{"formula": "magnesium orthogermanate", "sg": "Fddd", "case": "(001) slab, slab thickness = 10.8 Å", "xc": "r2SCAN+D3(BJ)-ATM", "electron affinity χ [eV]": 3.40}
{"formula": "In4Ga4P3As5", "sg": "P3m1", "case": "Al substituting for Ga (site 3 of 4), 1 in 12", "xc": "r2SCAN", "substitution energy [eV]": -0.38}
{"formula": "lanthanum uranium arsenide LaUAs2", "sg": "P4/mmm", "case": "(110) slab, slab thickness = 5.9 Å", "xc": "HSE06", "remark": "doubtful", "electron work function [eV]": 3.54}
{"formula": "calcium tin selenide Ca2SnSe4", "sg": "Pbam", "case": "(010) slab, slab thickness = 11.7 Å", "xc": "HSE06", "electron affinity χ [eV]": 4.26}
{"formula": "Ca3Pd4Bi2 intermetallic", "sg": "C2/m", "xc": "PBEsol", "lowest zone-centre optic mode frequency (negative when imaginary) [cm⁻¹]": 36.51}
{"formula": "CdPbSTe", "sg": "R3m", "case": "(11-20) slab, slab thickness = 6.3 Å", "xc": "r2SCAN", "valence band maximum below the vacuum level [eV]": 5.24}
{"formula": "MgKSbCl6", "sg": "P312", "case": "(11-20) slab, slab thickness = 6.7 Å", "xc": "PBEsol", "electron affinity χ [eV]": 3.63}
{"formula": "Fe5Co2Ni intermetallic", "sg": "I4/mmm", "case": "neutral missing Ni atom, supercell size: 32 atoms", "xc": "PBEsol+DMFT", "largest long-lived d-shell local moment in the paramagnetic state [μ_B]": 2.268, "maximum instantaneous local moment of a d shell [μ_B]": 2.608}